DFT results

Br diffusion along the Σ11 (113)[1-10] symmetric tilt grain boundary in fcc Rh was studied in PBEsol (remark: the same calculation in r2SCAN missed its lab check), where its Br–V pair migration energy along [11̄0] (Rh sites) equals 1.78 eV, its Br–V pair migration energy along [332̄] (Rh sites) equals 2.58 eV, its Em^[11̄0] (Br interstitial/interstitialcy) equals 1.09 eV and its Em^[332̄] (Br interstitial/interstitialcy) equals 1.56 eV.